* monoclinic TmMoO₄F in C2/m, No. 12, sulfur at the fluorine position (S_F): r2SCAN with HSE06 band edges (remark: further charges may be stable) spectral width of the emission at T = 300 K (h⁺ capture, initial q = -1) 0.65 eV
* feldspar-type SrGa₂Si₂O₈, aluminum at the silicon position (Al_Si), site 8f at 0.14 0.42 0.9: r2SCAN with HSE06 band edges PL FWHM (300 K, electron capture, initial charge 0) 0.60 eV